Computed values

formula  case  method  remark  result
Ge(100)-(2×1), with one H on each dimer atom  reaction Ge-H* + SiH4 → Ge-SiH3* + H2, 1.28 nm² cell, gas at 10 Pa  transition-state theory on rev-vdW-DF2//r2SCAN+rVV10  this method missed its lab check on sticking probabilities; other bonds change too  log10 of the net rate per site in s⁻¹ at 150 °C, ignoring competing reactions -14.5; log10 of the net rate per site in s⁻¹ at 250 °C, ignoring competing reactions -11.3; log10 of the net rate per site in s⁻¹ at 350 °C, ignoring competing reactions -9.1; log10 of the net rate per site in s⁻¹ at 450 °C, ignoring competing reactions -7.4
clean (110) surface of tungsten  reaction [C4H7O]* + Hf(OtBu)4 → OtBu* + [C4H7O]Hf(OtBu)3* (Hf(OtBu)4 = tetrakis(tert-butoxo)hafnium) at a full inhibitor layer of butanal (bound by butanal → C4H7O* + ½ H2; 4.0 per nm²), 1.48 nm² surface unit cell, gas-phase pressure of 10 Pa  transition-state theory on r2SCAN+rVV10  not checked against measurements; from a constrained structure, not a true saddle; the final products' energy is unknown; with estimated vibrations  log10 of the net rate per site in s⁻¹ at 150 °C, ignoring competing reactions -51.3; log10 of the net rate per site in s⁻¹ at 250 °C, ignoring competing reactions -42.9; log10 of the net rate per site in s⁻¹ at 350 °C, ignoring competing reactions -37.2
clean (0001) surface of ruthenium  reaction [C4H7O2]* + Ru(EtCp)2 → EtCp* + [C4H7O2]Ru(EtCp)* (Ru(EtCp)2 = bis(ethylcyclopentadienyl)ruthenium) at a full inhibitor layer of butanoic acid (bound by nPrCOOH → C4H7O2* + ½ H2; 6.3 per nm²), less one molecule per cell,, 1.57 nm² surface unit cell, gas-phase pressure of 10 Pa  transition-state theory on r2SCAN+rVV10  not checked against measurements; from a constrained structure, not a true saddle; the final products' energy is unknown; with estimated vibrations  log10 of the net rate per site in s⁻¹ at 150 °C, ignoring competing reactions -80.4; log10 of the net rate per site in s⁻¹ at 250 °C, ignoring competing reactions -65.4; log10 of the net rate per site in s⁻¹ at 350 °C, ignoring competing reactions -55.1
amorphous Si₃N₄ with 4.3 NH₂ and 4.3 NH per 100 Å² of surface  reaction N-H* + RuCpEt(CO)2 → N-RuEt(CO)2* + CpH (RuCpEt(CO)2 = dicarbonyl(cyclopentadienyl)(ethyl)ruthenium) at a full inhibitor layer of acetylacetone (enol) (bound by Hacac + NH2* → C5H7O2* + NH3; 3.4 per nm²), less one molecule per cell,, 1.16 nm² surface unit cell, gas-phase pressure of 10 Pa  transition-state theory on optB88-vdW//r2SCAN+rVV10  not checked against measurements; an unconfirmed saddle; its edge-sharing tetrahedra may be unusually reactive; one patch of a glass that a learned potential made; the separated products may be too high; the slab has a lower form; with estimated vibrations  log10 of the net rate per site in s⁻¹ at 150 °C, ignoring competing reactions -18.6; log10 of the net rate per site in s⁻¹ at 250 °C, ignoring competing reactions -15.4; log10 of the net rate per site in s⁻¹ at 350 °C, ignoring competing reactions -13.2
hydroxylated monoclinic ZrO₂(1̄11) facet bearing 4.5 bridging OH groups per square nanometer  reaction Si(nPr)(OMe)3 → Si(nPr)(OMe)2* + OMe* (Si(nPr)(OMe)3 = trimethoxy(propyl)silane), 1.33 nm² surface unit cell, gas-phase pressure of 10 Pa  transition-state theory on rev-vdW-DF2//r2SCAN+rVV10  this method missed its lab check on sticking probabilities; includes a rearrangement of the surface; the product can fall back, so it assumes a further step that takes 1 s; with estimated vibrations  log10 of the net rate per site in s⁻¹ at 150 °C, ignoring competing reactions -4.0; log10 of the net rate per site in s⁻¹ at 250 °C, ignoring competing reactions -5.9; log10 of the net rate per site in s⁻¹ at 350 °C, ignoring competing reactions -8.1; log10 of the net rate per site in s⁻¹ at 450 °C, ignoring competing reactions -9.7
clean (110) surface of molybdenum  reaction Hthd → C11H19O2* + H* (by C-H scission; Hthd = 2,2,6,6-tetramethyl-3,5-heptanedione (enol)), 1.54 nm² surface unit cell, gas-phase pressure of 10 Pa  transition-state theory on rev-vdW-DF2//r2SCAN+rVV10  this method missed its lab check on sticking probabilities; assumes that the H is carried off; with estimated vibrations  log10 of the net rate per site in s⁻¹ at 150 °C, ignoring competing reactions 4.3; log10 of the net rate per site in s⁻¹ at 250 °C, ignoring competing reactions 4.2; log10 of the net rate per site in s⁻¹ at 350 °C, ignoring competing reactions 4.2; log10 of the net rate per site in s⁻¹ at 450 °C, ignoring competing reactions 4.2
bare TiN(100)  reaction Ru(EtCp)2 → C14H17Ru* + H* (by C-H scission, on the surface's metal atoms; Ru(EtCp)2 = bis(ethylcyclopentadienyl)ruthenium) at a full inhibitor layer of butanal (bound by butanal → C4H7O* + ½ H2; 5.6 per nm²), 1.78 nm² cell, gas at 10 Pa  transition-state theory on optB88-vdW//r2SCAN+rVV10  not checked against measurements; a higher saddle may lie on the way; an unconfirmed saddle; assumes that the H is carried off; with estimated vibrations  log10 of the net rate per site in s⁻¹ at 150 °C, ignoring competing reactions -26.9; log10 of the net rate per site in s⁻¹ at 250 °C, ignoring competing reactions -21.9; log10 of the net rate per site in s⁻¹ at 350 °C, ignoring competing reactions -18.5
OH-terminated amorphous SiO₂ (4.1 OH nm⁻²)  reaction O-[C4H12NSi]* + WF6 → O-WF5* + [C4H12NSi]F at a full inhibitor layer of bis(dimethylamino)dimethylsilane (bound by SiMe2(NMe2)2 + H* → SiC4H12N* + C2H7N; 2.1 per nm²), 1.45 nm² surface unit cell, gas-phase pressure of 10 Pa  transition-state theory on r2SCAN+rVV10  not checked against measurements; one patch of a glass that a learned potential made; the slab has a lower form; with estimated vibrations  log10 of the net rate per site in s⁻¹ at 250 °C, ignoring competing reactions -12.4; log10 of the net rate per site in s⁻¹ at 400 °C, ignoring competing reactions -9.9; log10 of the net rate per site in s⁻¹ at 550 °C, ignoring competing reactions -8.3
OH-terminated amorphous Al₂O₃ (7.2 OH nm⁻²)  reaction [C6H5N]H* + Mo(NMe2)4 → [C6H5N]Mo(NMe2)3* + HNMe2 (Mo(NMe2)4 = tetrakis(dimethylamido)molybdenum) at a full inhibitor layer of aniline (bound by aniline + OH* → C6H6N* + H2O; 4.5 per nm²), 1.11 nm² surface unit cell, gas-phase pressure of 10 Pa  transition-state theory on rev-vdW-DF2//r2SCAN+rVV10  not checked against measurements; from a constrained structure, not a true saddle; one patch of a glass that a learned potential made; the final products' energy is unknown; the slab has a lower form; with estimated vibrations  log10 of the net rate per site in s⁻¹ at 150 °C, ignoring competing reactions -71.0; log10 of the net rate per site in s⁻¹ at 250 °C, ignoring competing reactions -58.4; log10 of the net rate per site in s⁻¹ at 350 °C, ignoring competing reactions -49.9
amorphous-like RuO₂ layer on Ru(0001) with 3.8 surface OH per nm² (modelling Ru's native oxide)  reaction HfCl4 → HfCl3* + Cl* at a full inhibitor layer of bis(dimethylamino)dimethylsilane (bound by SiMe2(NMe2)2 + H* → SiC4H12N* + C2H7N; 1.9 per nm²), 1.57 nm² surface unit cell, gas-phase pressure of 10 Pa  transition-state theory on r2SCAN+rVV10  not checked against measurements; one patch of a glass that a learned potential made; the product can fall back, so it assumes a further step that takes 1 s; with estimated vibrations  log10 of the net rate per site in s⁻¹ at 150 °C, ignoring competing reactions 4.2; log10 of the net rate per site in s⁻¹ at 250 °C, ignoring competing reactions 3.1; log10 of the net rate per site in s⁻¹ at 350 °C, ignoring competing reactions 0.3
Si(100)-(2×1), with one OH and one H on each dimer, and every OH on the same side of the row  reaction Si-H* + MoO2Cl2 → Si-(MoO2Cl2·H)*, 1.18 nm² cell, gas at 10 Pa  transition-state theory on r2SCAN+rVV10  this method missed its lab check on sticking probabilities; the product can fall back, so it assumes a further step that takes 1 s; with estimated vibrations  log10 of the net rate per site in s⁻¹ at 150 °C, ignoring competing reactions -3.6; log10 of the net rate per site in s⁻¹ at 250 °C, ignoring competing reactions -5.6; log10 of the net rate per site in s⁻¹ at 350 °C, ignoring competing reactions -7.0; log10 of the net rate per site in s⁻¹ at 450 °C, ignoring competing reactions -8.0
4H-SiC(0001), with one H on each top Si atom  reaction Si-H* + Hf(NMe2)4 → Si-NMe2* + HfH(NMe2)3 (Hf(NMe2)4 = tetrakis(dimethylamido)hafnium), 0.98 nm² cell, gas at 10 Pa  transition-state theory on r2SCAN+rVV10  this method missed its lab check on sticking probabilities; on the hexagonally stacked one of this polytype's two terraces; with estimated vibrations  log10 of the net rate per site in s⁻¹ at 150 °C, ignoring competing reactions -23.0; log10 of the net rate per site in s⁻¹ at 250 °C, ignoring competing reactions -19.6; log10 of the net rate per site in s⁻¹ at 350 °C, ignoring competing reactions -17.3; log10 of the net rate per site in s⁻¹ at 450 °C, ignoring competing reactions -15.6
clean (0001) surface of cobalt  reaction Mo(NMe2)4 → Mo(NMe2)3* + NMe2* (Mo(NMe2)4 = tetrakis(dimethylamido)molybdenum), 0.84 nm² surface unit cell, gas-phase pressure of 10 Pa  transition-state theory on optB88-vdW//r2SCAN+rVV10  r2SCAN+rVV10 missed its lab check on sticking probabilities; crowded by its periodic images; the product can fall back, so it assumes a further step that takes 1 s  log10 of the net rate per site in s⁻¹ at 150 °C, ignoring competing reactions 1.2; log10 of the net rate per site in s⁻¹ at 250 °C, ignoring competing reactions 1.2; log10 of the net rate per site in s⁻¹ at 350 °C, ignoring competing reactions 1.2; log10 of the net rate per site in s⁻¹ at 450 °C, ignoring competing reactions 0.8
OH-terminated amorphous HfO₂ (6.7 OH nm⁻²)  reaction PH2(tBu) → PH(tBu)* + H* (PH2(tBu) = (tert-butyl)phosphine), 1.19 nm² surface unit cell, gas-phase pressure of 10 Pa  transition-state theory on r2SCAN+rVV10  this method missed its lab check on sticking probabilities; from a constrained structure, not a true saddle; one patch of a glass that a learned potential made; other bonds change too; the product can fall back, so it assumes a further step that takes 1 s; with estimated vibrations  log10 of the net rate per site in s⁻¹ at 150 °C, ignoring competing reactions -23.0; log10 of the net rate per site in s⁻¹ at 250 °C, ignoring competing reactions -21.3; log10 of the net rate per site in s⁻¹ at 350 °C, ignoring competing reactions -20.1; log10 of the net rate per site in s⁻¹ at 450 °C, ignoring competing reactions -19.2
OH-terminated amorphous TiO₂ (4.1 OH nm⁻²)  reaction [C4H9S]* + MoCl5 → Cl* + [C4H9S]MoCl4 at a full inhibitor layer of butanethiol (bound by BuSH + OH* → C4H9S* + H2O; 2.7 per nm²), less one molecule per cell,, 1.46 nm² surface unit cell, gas-phase pressure of 10 Pa  transition-state theory on optB88-vdW//r2SCAN+rVV10  not checked against measurements; from a constrained structure, not a true saddle; in the adsorbed product the ligand only bridges to the surface; one patch of a glass that a learned potential made; the products lie above the transition state; the separated products may be too high; with estimated vibrations  log10 of the net rate per site in s⁻¹ at 250 °C, ignoring competing reactions 4.1; log10 of the net rate per site in s⁻¹ at 400 °C, ignoring competing reactions 4.1; log10 of the net rate per site in s⁻¹ at 550 °C, ignoring competing reactions 4.0
clean (111) surface of copper  reaction Co(CO)3(NO) → Co(CO)3* + NO*, 0.88 nm² surface unit cell, gas-phase pressure of 10 Pa  transition-state theory on r2SCAN+rVV10  this method missed its lab check on sticking probabilities; a structure isn't fully relaxed; the product can fall back, so it assumes a further step that takes 1 s; with estimated vibrations  log10 of the net rate per site in s⁻¹ at 150 °C, ignoring competing reactions 2.5; log10 of the net rate per site in s⁻¹ at 250 °C, ignoring competing reactions -0.4; log10 of the net rate per site in s⁻¹ at 350 °C, ignoring competing reactions -2.4; log10 of the net rate per site in s⁻¹ at 450 °C, ignoring competing reactions -3.8
a-MoO₃ with 4.1 OH/nm² (Mo native oxide model)  reaction O-H* + MoOF4 → O-MoOF3* + HF, 1.46 nm² surface unit cell, gas-phase pressure of 10 Pa  transition-state theory on ωB97M-V//r2SCAN+rVV10  r2SCAN+rVV10 missed its lab check on sticking probabilities; a lower path may exist; from a constrained structure, not a true saddle; one patch of a glass that a learned potential made; other bonds change too; the product isn't quite the equation's; with estimated vibrations  log10 of the net rate per site in s⁻¹ at 150 °C, ignoring competing reactions -1.8; log10 of the net rate per site in s⁻¹ at 250 °C, ignoring competing reactions -0.8; log10 of the net rate per site in s⁻¹ at 350 °C, ignoring competing reactions -0.3; log10 of the net rate per site in s⁻¹ at 450 °C, ignoring competing reactions 0.1
bare Si0.5Ge0.5(100), with buckled dimers (p(2×2))  reaction Ge2H6 → GeH2(GeH3)* + H*, 1.22 nm² cell, gas at 10 Pa  transition-state theory on r2SCAN+rVV10  this method missed its lab check on sticking probabilities; a lower path may exist; one random arrangement of the alloy; the product can fall back, so it assumes a further step that takes 1 s  log10 of the net rate per site in s⁻¹ at 150 °C, ignoring competing reactions 4.3; log10 of the net rate per site in s⁻¹ at 250 °C, ignoring competing reactions 3.9; log10 of the net rate per site in s⁻¹ at 350 °C, ignoring competing reactions 3.3; log10 of the net rate per site in s⁻¹ at 450 °C, ignoring competing reactions 1.7
OH-terminated amorphous Ta₂O₅ (4.7 OH nm⁻²)  reaction O-H* + HfCl4 → O-HfCl3* + HCl, 1.27 nm² surface unit cell, gas-phase pressure of 10 Pa  transition-state theory on r2SCAN+rVV10  this method missed its lab check on sticking probabilities; a lower path may exist; one patch of a glass that a learned potential made; other bonds change too; the slab has a lower form; with estimated vibrations  log10 of the net rate per site in s⁻¹ at 150 °C, ignoring competing reactions 4.1; log10 of the net rate per site in s⁻¹ at 250 °C, ignoring competing reactions 4.1; log10 of the net rate per site in s⁻¹ at 350 °C, ignoring competing reactions 4.1; log10 of the net rate per site in s⁻¹ at 450 °C, ignoring competing reactions 4.0
Cu2O(100) with 5.6 bridging OH per nm² (a model of copper's native oxide)  reaction O-H* + Hf(NMe2)4 → O-Hf(NMe2)3* + HNMe2 (Hf(NMe2)4 = tetrakis(dimethylamido)hafnium) at a full inhibitor layer of bis(dimethylamino)dimethylsilane (bound by SiMe2(NMe2)2 + H* → SiC4H12N* + C2H7N; 1.4 per nm²), 1.43 nm² cell, gas at 10 Pa  transition-state theory on rev-vdW-DF2//r2SCAN+rVV10  not checked against measurements; an unconfirmed saddle; with estimated vibrations  log10 of the net rate per site in s⁻¹ at 150 °C, ignoring competing reactions -5.5; log10 of the net rate per site in s⁻¹ at 250 °C, ignoring competing reactions -5.5; log10 of the net rate per site in s⁻¹ at 350 °C, ignoring competing reactions -5.4
wurtzite CoO(0001) with 5.7 bridging OH per nm² (a model of native cobalt oxide)  reaction O-H* + HfCl4 → O-HfCl3* + HCl at a full inhibitor layer of acetic acid (bound by AcOH + OH* → C2H3O2* + H2O; 5.7 per nm²), less one molecule per cell,, 1.40 nm² surface unit cell, gas-phase pressure of 10 Pa  transition-state theory on rev-vdW-DF2//r2SCAN+rVV10  not checked against measurements; from a constrained structure, not a true saddle; the products lie above the transition state; this method nearly closes the oxide's gap; with estimated vibrations  log10 of the net rate per site in s⁻¹ at 150 °C, ignoring competing reactions -0.1; log10 of the net rate per site in s⁻¹ at 250 °C, ignoring competing reactions 3.0; log10 of the net rate per site in s⁻¹ at 350 °C, ignoring competing reactions 4.0
amorphous WO3 with 4.1 OH per nm² (a model of tungsten's native oxide)  reaction RuCpEt(CO)2 → Ru(C5H5)Et(CO)* + CO (RuCpEt(CO)2 = dicarbonyl(cyclopentadienyl)(ethyl)ruthenium), 1.46 nm² cell, gas at 10 Pa  transition-state theory on r2SCAN+rVV10  this method missed its lab check on sticking probabilities; may be too low, as electrons probably enter the slab's coarsely sampled conduction band; one patch of a glass that a learned potential made; with estimated vibrations  log10 of the net rate per site in s⁻¹ at 150 °C, ignoring competing reactions -15.1; log10 of the net rate per site in s⁻¹ at 250 °C, ignoring competing reactions -12.4; log10 of the net rate per site in s⁻¹ at 350 °C, ignoring competing reactions -10.6; log10 of the net rate per site in s⁻¹ at 450 °C, ignoring competing reactions -9.2